Relaxed structures from a DFT study of interstitial N at the metastable form of the coincidence interface of tetragonal MoSi2(110) with O-terminated α-quartz SiO2(0001)

They can include metastable forms and reference structures, such as a clean host or a free molecule. Learned potentials proposed many of the starting structures, and made any amorphous part.

A periodic cell (Mo47NO84Si129), relaxed in r2SCAN with the first 48 atoms held:
261
Lattice="13.5521 0 0 6.7438 11.755 0 -0.3492 -0.0214 22.9423" pbc="T T T"
Si 16.511 5.204 0.283
Si 14.201 8.97 0.311
Si 11.928 5.315 0.405
Si 16.348 10.415 0.366
Si 7.39 2.471 0.475
Si 7.372 5.053 0.524
Si 7.349 10.39 0.49
Si 11.913 10.464 0.505
Si 9.685 6.475 0.552
Si 2.932 2.704 0.697
Mo 14.153 3.912 0.733
Mo 16.514 7.814 0.707
Mo 9.684 11.626 0.666
Mo 9.665 3.846 0.772
Si 14.214 6.468 0.814
Mo 7.365 7.794 0.77
Mo 11.899 7.837 0.845
Mo 18.674 11.575 0.752
Mo 14.141 11.664 0.805
Si 5.2 1.276 0.875
Si 9.543 1.252 0.949
Mo 5.162 3.832 0.851
Si 5.188 6.374 0.884
Si 9.77 9.127 0.893
Si 18.676 9.068 0.992
Si 13.552 1.611 1.136
Si 11.629 4.915 20.429
Si 16.412 6.561 20.674
Si 6.897 3.696 20.789
Si 12.889 10.057 20.752
Si 10.749 0.169 20.889
Si 2.037 1.526 20.91
O 11.441 3.391 20.943
Si 7.869 8.209 20.998
O 2.691 5.187 21.535
O 13.506 8.804 21.571
O 2.252 0.127 21.681
O 7.321 2.45 21.734
O 11.479 5.898 21.707
O 16.265 7.817 21.652
O 6.627 4.956 21.784
O 17.121 10.687 21.896
O 12.354 11.065 21.929
O 11.217 1.247 22.045
O 7.086 9.258 22.014
O 1.825 2.641 22.101
O 8.364 7.029 22.054
Si 11.406 2.902 22.54
Mo 1.792 1.877 2.917
Si 8.568 3.198 2.938
Si 10.799 4.496 2.885
Si 15.302 4.523 2.926
Si 15.345 7.141 2.948
Si 13.053 8.448 2.945
Si 8.544 11.03 2.921
Si 13.061 11.013 2.932
Si 17.54 11.027 2.917
Si 8.524 0.545 3.039
Si 4.021 0.556 2.975
Mo 6.281 1.883 3.042
Mo 10.827 1.865 3.018
Si 4.04 3.222 2.995
Si 13.042 3.3 2.957
Si 6.295 4.474 2.957
Mo 4.027 5.826 3.042
Mo 8.548 5.82 2.967
Mo 13.066 5.834 2.991
Si 6.303 7.11 3.004
Si 10.813 7.126 2.97
Si 8.507 8.405 2.965
Si 17.524 8.414 3.049
Mo 6.287 9.723 3.046
Mo 15.317 9.722 3.041
Si 13.063 0.467 3.099
Mo 10.779 9.739 3.053
Si 5.179 1.238 5.221
Si 0.66 1.252 5.248
Si 9.708 1.253 5.232
Si 2.883 2.54 5.222
Si 7.427 2.545 5.248
Si 11.931 2.551 5.247
Mo 14.194 3.84 5.227
Mo 9.686 3.85 5.238
Si 7.434 5.158 5.217
Si 11.932 5.161 5.234
Si 9.652 6.444 5.203
Si 5.139 6.454 5.235
Si 14.169 6.462 5.216
Mo 11.927 7.761 5.246
Si 9.672 9.078 5.244
Si 14.191 9.088 5.228
Si 16.419 10.372 5.239
Mo 9.64 11.706 5.243
Mo 5.156 3.851 5.253
Si 2.89 5.162 5.255
Mo 7.409 7.76 5.261
Mo 16.434 7.77 5.285
Si 5.154 9.074 5.255
Si 7.405 10.361 5.266
Si 11.921 10.373 5.263
Mo 14.174 11.684 5.272
Mo 18.69 11.685 5.276
Si 4.021 0.564 7.465
Si 8.56 0.605 7.473
Si 13.038 0.587 7.523
Mo 1.758 1.895 7.498
Mo 6.301 1.899 7.49
Mo 10.799 1.908 7.498
Si 4.039 3.21 7.484
Si 8.573 3.206 7.533
Si 6.284 4.498 7.501
Si 15.318 4.492 7.546
Mo 4.018 5.82 7.5
Mo 8.548 5.79 7.508
Mo 13.062 5.793 7.504
Si 6.287 7.105 7.519
Si 10.802 7.107 7.45
Si 15.301 7.138 7.502
Si 8.527 8.402 7.508
Si 13.07 8.443 7.514
Si 17.571 8.42 7.53
Mo 6.269 9.703 7.495
Mo 10.77 9.71 7.488
Si 8.512 11.025 7.518
Si 17.569 11.047 7.53
Si 13.054 3.191 7.558
Si 10.806 4.475 7.566
Mo 15.277 9.729 7.575
Si 13.024 11.033 7.565
Mo 5.14 3.856 9.63
Mo 7.366 -0.001 9.711
Si 0.58 1.257 9.722
Si 5.109 1.278 9.652
Si 2.927 2.46 9.682
Si 9.689 6.43 9.705
Si 14.223 6.445 9.71
Mo 7.441 7.708 9.73
Mo 11.985 7.754 9.68
Si 16.39 10.455 9.722
Mo 9.581 11.658 9.7
Mo 18.685 11.73 9.691
Si 9.756 1.279 9.764
Si 7.354 2.574 9.777
Mo 14.295 3.826 9.828
Mo 9.714 3.854 9.817
Si 7.448 5.107 9.755
Si 12.037 5.061 9.791
Si 2.969 5.222 9.781
Si 5.123 6.45 9.768
Mo 16.426 7.825 9.751
Si 9.696 9.016 9.758
Si 5.202 9.115 9.79
Si 7.337 10.319 9.764
Si 11.769 10.391 10.024
Mo 14.1 9.126 10.284
Mo 11.92 2.465 10.826
N 13.034 10.59 11.322
Si 15.525 3.871 11.935
Si 8.852 11.329 11.94
Si 6.614 0.414 12.005
O 9.95 3.69 11.964
Si 7.544 6.76 11.956
Si 12.267 7.559 12.029
Si 16.675 8.692 11.971
O 3.418 3.166 12.39
O 5.289 1.194 12.569
O 12.424 1.957 12.643
O 0.744 0.004 12.728
O 8.616 5.848 12.785
O 15.586 9.627 12.771
O 6.188 6.693 12.901
O 13.489 6.883 12.86
O 18.026 8.806 12.883
O 9.492 10.181 12.879
O 7.675 0.262 13.231
Si 9.326 4.434 13.25
O 15.211 4.84 13.199
O 11.255 8.12 13.157
Si 4.415 2.307 13.374
Si 13.296 0.97 13.585
Si 5.43 7.833 13.77
Si 14.27 5.945 13.923
Si 10.351 9.255 13.866
Si 15.14 10.726 13.9
O 5.479 3.283 14.097
O 8.158 3.582 14.056
O 10.522 4.81 14.294
O 3.422 1.524 14.387
O 6.589 8.747 14.43
O 12.292 0.062 14.48
O 14.306 1.79 14.57
O 11.361 10.237 14.646
O 16.437 11.242 14.677
O 13.156 5.19 14.796
O 15.291 6.884 14.761
O 4.446 7.116 14.824
O 9.28 8.465 14.769
O 14.051 10.007 14.846
Si 6.831 3.474 14.996
Si 2.156 1.764 15.385
Si 11.661 5.035 15.412
Si 7.83 8.608 15.466
Si 17.778 11.647 15.48
Si 12.642 10.158 15.633
Si 16.63 6.991 15.679
O 6.626 4.845 15.832
O 6.914 2.217 16.032
O 2.327 3.212 16.053
O 10.754 1.284 16.25
O 11.331 6.403 16.219
O 7.605 7.28 16.319
O 11.741 3.755 16.395
O 7.85 9.933 16.361
O 2.201 0.585 16.487
O 3.238 5.652 16.548
O 12.467 8.841 16.527
O 18.072 10.451 16.538
O 12.637 11.533 16.461
O 16.469 8.316 16.591
Si 7.175 5.872 16.951
Si 6.473 1.119 17.147
Si 11.191 2.49 17.232
Si 2.573 4.33 17.184
Si 11.875 7.524 17.25
Si 8.408 11.074 17.34
Si 17.262 9.411 17.49
O 8.51 5.227 17.588
O 14.685 4.735 17.793
O 7.811 0.69 17.963
O 5.998 6.197 18.013
O 5.283 1.686 18.095
O 9.89 2.99 18.058
O 13.126 6.921 18.066
O 12.363 1.94 18.211
O 10.619 8.007 18.16
O 7.145 11.534 18.22
O 3.604 3.753 18.271
O 16.151 10.26 18.322
O 9.609 10.481 18.254
O 4.803 8.621 18.395
Si 9.251 4.333 18.701
Si 14.059 5.835 18.805
Si 15.228 11.411 19.011
Si 13.136 0.839 19.11
Si 4.432 2.645 19.098
Si 5.451 7.289 19.085
Si 10.241 9.259 19.119
O 10.466 5.207 19.334
O 15.282 6.604 19.508
O 8.128 3.951 19.786
O 13.112 5.034 19.826
O 11.613 9.707 19.828
O 14.029 10.735 19.841
O 18.787 11.72 19.948
O 9.461 0.52 19.991
O 3.345 1.827 19.985
O 5.512 3.397 20.023
O 4.327 6.573 19.973
O 6.756 7.71 19.957
O 0.661 1.582 20.056
O 9.139 8.802 20.22

A slab (Mo47NO84Si129, net moment 3.6 μB), relaxed in r2SCAN with the first 48 atoms held:
261
Lattice="13.5521 0 0 6.7438 11.755 0 0 0 35.91" pbc="T T F"
Si 11.629 4.915 14.984
Si 16.412 6.561 15.229
Si 6.897 3.696 15.343
Si 12.889 10.057 15.307
Si 10.749 0.169 15.443
Si 2.037 1.526 15.464
O 11.441 3.391 15.498
Si 7.869 8.209 15.552
O 16.243 5.187 16.089
O 13.506 8.804 16.125
O 2.252 0.127 16.235
O 16.265 7.817 16.206
O 7.321 2.45 16.288
O 6.627 4.956 16.338
O 11.479 5.898 16.261
O 17.121 10.687 16.451
O 12.354 11.065 16.483
O 11.217 1.247 16.599
O 8.364 7.029 16.608
O 7.086 9.258 16.568
O 1.825 2.641 16.655
Si 11.406 2.902 17.094
Si 16.162 5.183 17.779
Si 13.852 8.949 17.808
Si 11.579 5.293 17.901
Si 15.999 10.393 17.863
Si 7.041 2.45 17.971
Si 7.023 5.032 18.02
Si 9.335 6.453 18.048
Si 6.999 10.368 17.986
Si 11.564 10.442 18.001
Si 2.583 2.683 18.193
Mo 13.804 3.891 18.23
Mo 16.165 7.792 18.203
Mo 9.335 11.605 18.162
Mo 18.325 11.553 18.248
Mo 4.813 3.811 18.348
Mo 9.316 3.824 18.268
Si 13.864 6.447 18.31
Mo 7.016 7.773 18.266
Mo 11.55 7.816 18.341
Mo 13.792 11.643 18.301
Si 9.194 1.23 18.445
Si 4.851 1.255 18.372
Si 4.839 6.353 18.38
Si 9.421 9.106 18.389
Si 18.327 9.046 18.489
Si 13.203 1.589 18.633
O 3.883 2.498 6.499
O 10.236 9.238 6.722
O 4.846 1.262 6.787
O 8.737 5.08 6.783
O 5.329 7.553 6.795
O 12.909 1.064 6.859
O 15.032 11.204 6.994
O 15.057 5.229 7.103
O 7.735 10.996 7.832
Si 4.484 2.3 7.989
O 8.231 6.039 7.98
O 17.543 9.39 7.969
Si 13.521 0.51 8.24
Si 9.96 9.831 8.201
O 15.643 4.261 8.251
Si 9.053 4.678 8.317
Si 5.044 8.121 8.28
O 9.098 11.271 8.27
O 16.186 9.049 8.382
Si 15.354 10.522 8.403
O 5.636 3.254 8.568
Si 14.59 5.441 8.641
O 10.538 4.721 8.889
O 6.377 8.695 8.983
O 9.105 8.714 9.006
O 11.326 10.263 8.961
O 12.278 0.006 9.149
O 14.403 1.548 9.116
O 8.249 3.498 9.057
O 13.102 5.116 9.102
O 3.601 1.773 9.211
O 14.003 10.098 9.203
O 4.312 7.108 9.308
O 16.297 11.525 9.265
O 15.156 6.665 9.515
Si 6.761 3.431 9.706
Si 7.731 8.614 9.849
Si 11.732 4.973 9.938
Si 2.191 1.686 9.991
Si 12.585 10.152 9.962
Si 17.696 11.65 10.051
Si 16.591 6.887 10.26
O 6.505 4.808 10.509
O 7.721 7.204 10.641
O 6.72 2.171 10.708
O 2.066 3.099 10.77
O 11.42 6.328 10.763
O 12.42 8.805 10.841
O 10.794 1.249 10.925
O 11.86 3.713 10.942
O 7.771 9.834 10.922
O 17.889 10.365 11.033
O 12.563 11.432 10.961
O 2.283 0.478 11.074
O 3.32 5.497 11.05
O 16.436 8.122 11.303
Si 7.166 5.937 11.452
Si 6.375 0.978 11.726
Si 11.922 7.545 11.7
Si 11.227 2.505 11.811
Si 2.563 4.261 11.754
Si 8.367 10.994 11.862
Si 17.18 9.344 12.06
O 8.472 5.296 12.173
O 14.734 4.814 12.391
O 7.763 0.604 12.495
O 6.015 6.388 12.494
O 9.907 3.071 12.575
O 13.177 7.021 12.579
O 10.684 8.015 12.656
O 7.104 11.533 12.725
O 5.237 1.488 12.77
O 3.619 3.656 12.811
O 9.53 10.407 12.838
O 12.354 1.989 12.863
O 16.081 10.186 12.914
O 18.323 8.71 13.033
Si 9.235 4.379 13.247
Si 14.056 5.913 13.349
Si 5.429 7.357 13.639
Si 15.216 11.385 13.561
Si 13.137 0.826 13.657
Si 4.445 2.578 13.665
Si 10.252 9.216 13.65
O 10.439 5.234 13.93
O 15.244 6.667 14.124
O 13.087 5.095 14.349
O 8.138 3.957 14.356
O 11.607 9.699 14.395
O 9.471 0.506 14.526
O 4.319 6.571 14.508
O 14.038 10.762 14.459
O 18.806 11.709 14.535
O 14.227 1.551 14.611
O 3.371 1.828 14.618
O 5.531 3.379 14.558
O 6.721 7.722 14.56
O 9.173 8.722 14.779
Mo 1.442 1.857 20.422
Si 8.22 3.177 20.434
Si 10.451 4.475 20.38
Si 14.955 4.501 20.427
Si 14.997 7.117 20.446
Si 12.707 8.43 20.437
Si 8.193 11.011 20.415
Si 12.714 10.994 20.429
Si 17.192 11.009 20.416
Si 3.675 0.539 20.471
Si 8.177 0.527 20.535
Mo 10.475 1.848 20.517
Mo 5.933 1.862 20.542
Si 3.692 3.201 20.493
Si 12.691 3.279 20.452
Si 5.946 4.452 20.459
Mo 3.68 5.804 20.539
Mo 8.198 5.8 20.47
Mo 12.717 5.816 20.492
Si 5.954 7.088 20.504
Si 10.464 7.105 20.465
Si 8.156 8.384 20.46
Si 17.176 8.393 20.549
Mo 5.941 9.7 20.541
Mo 14.97 9.702 20.536
Si 12.712 0.45 20.599
Mo 10.431 9.72 20.551
Si 4.83 1.22 22.719
Si 9.364 1.225 22.724
Si 13.863 1.236 22.742
Si 2.541 2.523 22.725
Mo 9.339 3.827 22.746
Mo 13.845 3.825 22.726
Si 7.083 5.139 22.717
Si 11.591 5.143 22.737
Si 4.793 6.429 22.737
Si 9.305 6.426 22.695
Si 13.826 6.447 22.718
Mo 11.582 7.749 22.741
Si 9.318 9.055 22.725
Si 13.846 9.064 22.725
Si 18.361 9.057 22.75
Si 16.075 10.351 22.735
Mo 9.292 11.682 22.744
Si 7.076 2.521 22.75
Si 11.588 2.527 22.766
Mo 4.811 3.827 22.758
Si 16.099 5.138 22.757
Mo 7.057 7.742 22.768
Mo 16.096 7.74 22.779
Si 7.054 10.346 22.76
Si 11.583 10.36 22.753
Mo 13.828 11.672 22.774
Mo 18.344 11.664 22.764
Si 10.455 7.109 24.925
Si 3.677 0.541 24.963
Si 8.206 0.581 25.011
Si 12.707 0.551 25.011
Mo 1.424 1.875 24.979
Mo 5.941 1.877 25.007
Mo 10.488 1.876 25.038
Si 3.684 3.172 25.047
Si 8.225 3.201 24.999
Si 5.914 4.458 24.999
Si 10.466 4.477 25.038
Si 14.951 4.479 25.02
Mo 3.675 5.776 25.009
Mo 8.191 5.795 25.002
Mo 12.709 5.805 24.997
Si 5.943 7.088 25.038
Si 14.97 7.131 25.031
Si 8.171 8.385 25.03
Si 12.733 8.422 25.041
Si 17.228 8.407 24.996
Mo 5.926 9.699 25.008
Mo 10.435 9.696 24.962
Mo 14.963 9.719 25.001
Si 8.172 11.001 24.997
Si 17.205 11.002 25.026
Si 12.699 3.177 25.111
Si 12.711 11.002 25.054
Mo 9.278 11.6 27.115
Si 4.751 1.11 27.214
Si 13.885 1.211 27.187
Si 9.325 1.303 27.245
Si 7.095 2.567 27.213
Mo 13.874 3.843 27.237
Mo 9.335 3.886 27.225
Si 7.006 5.065 27.188
Si 9.404 6.475 27.184
Mo 11.578 7.773 27.188
Mo 16.129 7.796 27.193
Si 9.345 9.058 27.233
Mo 18.318 11.643 27.235
Mo 13.795 11.718 27.233
Si 2.542 2.308 27.259
Mo 4.787 3.765 27.278
Si 11.634 5.135 27.304
Si 16.127 5.298 27.272
Si 4.771 6.427 27.276
Si 13.89 6.435 27.293
Mo 7.086 7.665 27.268
Si 18.402 9.03 27.268
Si 7.03 10.272 27.295
Si 11.498 10.345 27.284
Si 16.038 10.396 27.272
Mo 13.792 9.121 27.612
Mo 11.601 2.487 27.776
Si 2.524 3.787 28.982
Si 8.132 5.896 29.043
N 11.809 1.101 29.097
Si 5.877 1.912 29.088
Si 12.739 7.275 29.329
Si 14.971 7.76 29.395
Si 18.971 11.416 29.823

A slab (Mo47O84Si129, net moment 3.6 μB), relaxed in r2SCAN with the first 48 atoms held:
260
Lattice="13.5521 0 0 6.7438 11.755 0 0 0 35.91" pbc="T T F"
Si 11.629 4.915 14.984
Si 16.412 6.561 15.229
Si 6.897 3.696 15.343
Si 12.889 10.057 15.307
Si 10.749 0.169 15.443
Si 2.037 1.526 15.464
O 11.441 3.391 15.498
Si 7.869 8.209 15.552
O 16.243 5.187 16.089
O 13.506 8.804 16.125
O 2.252 0.127 16.235
O 16.265 7.817 16.206
O 7.321 2.45 16.288
O 6.627 4.956 16.338
O 11.479 5.898 16.261
O 17.121 10.687 16.451
O 12.354 11.065 16.483
O 11.217 1.247 16.599
O 8.364 7.029 16.608
O 7.086 9.258 16.568
O 1.825 2.641 16.655
Si 11.406 2.902 17.094
Si 16.162 5.183 17.779
Si 13.852 8.949 17.808
Si 11.579 5.293 17.901
Si 15.999 10.393 17.863
Si 7.041 2.45 17.971
Si 7.023 5.032 18.02
Si 9.335 6.453 18.048
Si 6.999 10.368 17.986
Si 11.564 10.442 18.001
Si 2.583 2.683 18.193
Mo 13.804 3.891 18.23
Mo 16.165 7.792 18.203
Mo 9.335 11.605 18.162
Mo 18.325 11.553 18.248
Mo 4.813 3.811 18.348
Mo 9.316 3.824 18.268
Si 13.864 6.447 18.31
Mo 7.016 7.773 18.266
Mo 11.55 7.816 18.341
Mo 13.792 11.643 18.301
Si 9.194 1.23 18.445
Si 4.851 1.255 18.372
Si 4.839 6.353 18.38
Si 9.421 9.106 18.389
Si 18.327 9.046 18.489
Si 13.203 1.589 18.633
O 3.884 2.496 6.499
O 10.236 9.238 6.721
O 4.848 1.26 6.788
O 8.736 5.08 6.782
O 5.33 7.553 6.796
O 12.908 1.065 6.859
O 15.032 11.204 6.993
O 15.056 5.23 7.103
O 7.735 10.997 7.831
Si 4.485 2.299 7.989
O 8.23 6.04 7.978
O 17.543 9.39 7.968
Si 13.52 0.511 8.24
O 15.642 4.261 8.249
Si 9.96 9.832 8.201
Si 9.052 4.679 8.316
Si 5.044 8.122 8.28
O 9.098 11.272 8.27
O 16.186 9.049 8.382
Si 15.354 10.522 8.403
O 5.636 3.255 8.569
Si 14.589 5.441 8.641
O 10.538 4.724 8.889
O 6.377 8.696 8.983
O 9.105 8.715 9.006
O 11.325 10.264 8.96
O 12.277 0.007 9.149
O 14.403 1.548 9.116
O 8.25 3.499 9.057
O 13.102 5.115 9.104
O 3.601 1.773 9.211
O 14.003 10.098 9.202
O 4.312 7.109 9.309
O 16.297 11.525 9.265
O 15.156 6.665 9.515
Si 6.762 3.431 9.706
Si 7.731 8.614 9.85
Si 11.732 4.973 9.938
Si 2.191 1.687 9.991
Si 12.584 10.152 9.961
Si 17.696 11.65 10.051
Si 16.591 6.887 10.26
O 6.505 4.808 10.509
O 7.721 7.204 10.64
O 6.72 2.171 10.707
O 2.066 3.1 10.769
O 11.42 6.327 10.764
O 12.42 8.805 10.84
O 10.793 1.248 10.926
O 11.858 3.712 10.941
O 7.771 9.834 10.923
O 17.889 10.364 11.032
O 12.563 11.432 10.961
O 2.282 0.479 11.074
O 3.32 5.497 11.05
O 16.435 8.123 11.303
Si 7.166 5.937 11.452
Si 6.375 0.978 11.726
Si 11.922 7.545 11.7
Si 11.226 2.505 11.811
Si 2.563 4.261 11.754
Si 8.367 10.994 11.862
Si 17.18 9.344 12.06
O 8.472 5.296 12.173
O 14.734 4.815 12.391
O 7.763 0.604 12.495
O 6.015 6.389 12.493
O 9.907 3.071 12.575
O 13.177 7.022 12.58
O 10.684 8.015 12.655
O 7.104 11.533 12.725
O 5.237 1.489 12.77
O 3.619 3.656 12.812
O 9.53 10.408 12.838
O 12.353 1.989 12.863
O 16.081 10.187 12.914
O 18.323 8.71 13.033
Si 9.235 4.379 13.247
Si 14.056 5.914 13.349
Si 5.429 7.357 13.639
Si 15.216 11.385 13.561
Si 13.136 0.826 13.657
Si 4.445 2.578 13.665
Si 10.252 9.216 13.65
O 10.439 5.234 13.93
O 15.244 6.667 14.124
O 13.086 5.095 14.349
O 8.138 3.957 14.356
O 11.607 9.699 14.395
O 9.471 0.506 14.527
O 4.319 6.57 14.508
O 14.038 10.761 14.459
O 18.806 11.709 14.535
O 14.227 1.551 14.611
O 3.371 1.828 14.618
O 5.531 3.379 14.558
O 6.721 7.721 14.56
O 9.173 8.722 14.779
Mo 1.441 1.857 20.425
Si 8.219 3.177 20.433
Si 10.45 4.475 20.378
Si 14.956 4.501 20.421
Si 14.997 7.118 20.445
Si 12.708 8.431 20.436
Si 8.191 11.011 20.419
Si 12.714 10.995 20.43
Si 17.194 11.008 20.421
Si 3.674 0.539 20.469
Si 8.177 0.525 20.534
Mo 10.477 1.846 20.516
Mo 5.934 1.862 20.54
Si 3.69 3.2 20.494
Si 12.69 3.277 20.451
Si 5.944 4.452 20.458
Mo 3.68 5.805 20.538
Mo 8.197 5.8 20.469
Mo 12.716 5.815 20.489
Si 5.954 7.09 20.505
Si 10.463 7.105 20.464
Si 8.156 8.385 20.462
Si 17.178 8.395 20.549
Mo 5.94 9.703 20.544
Mo 14.971 9.703 20.537
Si 12.711 0.451 20.603
Mo 10.43 9.721 20.551
Si 4.83 1.221 22.715
Si 9.361 1.226 22.713
Si 13.859 1.229 22.749
Si 2.539 2.521 22.737
Mo 9.339 3.826 22.741
Mo 13.842 3.823 22.724
Si 7.079 5.14 22.713
Si 11.585 5.147 22.726
Si 4.794 6.429 22.739
Si 9.303 6.429 22.694
Si 13.824 6.447 22.714
Mo 11.581 7.751 22.738
Si 9.316 9.055 22.728
Si 13.846 9.065 22.721
Si 16.077 10.354 22.744
Mo 9.293 11.681 22.742
Si 7.076 2.522 22.751
Si 11.584 2.524 22.764
Mo 4.809 3.826 22.755
Si 16.098 5.138 22.751
Mo 7.056 7.743 22.77
Mo 16.095 7.739 22.774
Si 18.365 9.057 22.755
Si 7.051 10.344 22.77
Si 11.584 10.362 22.752
Mo 13.829 11.674 22.774
Mo 18.342 11.667 22.782
Si 10.452 7.111 24.921
Si 3.686 0.547 24.955
Si 8.212 0.585 25.032
Mo 1.421 1.871 24.985
Mo 5.945 1.88 25.003
Mo 10.475 1.891 25.049
Si 3.686 3.171 25.047
Si 8.223 3.203 24.993
Si 12.726 3.194 25.045
Si 5.917 4.457 24.998
Si 10.464 4.492 25.035
Si 14.961 4.479 25.018
Mo 3.677 5.77 25.002
Mo 8.19 5.792 24.989
Mo 12.702 5.808 24.985
Si 14.958 7.126 25.011
Si 8.167 8.388 25.046
Si 12.73 8.428 25.039
Si 17.221 8.404 24.985
Mo 5.931 9.687 25.026
Mo 10.437 9.697 24.961
Mo 14.959 9.721 24.995
Si 8.176 11.01 24.985
Si 17.223 11.007 25.046
Si 12.716 0.556 25.076
Si 5.94 7.09 25.055
Si 12.715 11.005 25.055
Mo 9.305 11.614 27.097
Si 4.764 1.121 27.21
Si 2.542 2.313 27.24
Si 7.128 2.559 27.196
Mo 9.317 3.906 27.229
Mo 13.883 3.851 27.212
Si 6.997 5.099 27.18
Si 9.356 6.511 27.152
Mo 11.572 7.772 27.186
Mo 16.089 7.775 27.16
Si 9.36 9.075 27.238
Mo 13.809 11.717 27.242
Mo 4.79 3.763 27.281
Si 11.635 5.15 27.335
Si 16.123 5.295 27.265
Si 4.744 6.423 27.285
Si 13.877 6.434 27.279
Mo 7.068 7.692 27.303
Si 18.307 9.002 27.281
Si 7.122 10.347 27.278
Si 11.504 10.354 27.289
Si 16.037 10.37 27.251
Mo 18.339 11.624 27.251
Si 13.872 1.177 27.36
Si 9.38 1.26 27.431
Mo 11.612 2.524 27.404
Mo 13.782 9.117 27.617
Si 2.527 3.785 28.972
Si 5.907 1.926 29.071
Si 8.238 5.724 29.055
Si 5.919 9.719 29.155
Si 12.728 7.249 29.32
Si 14.96 7.751 29.388
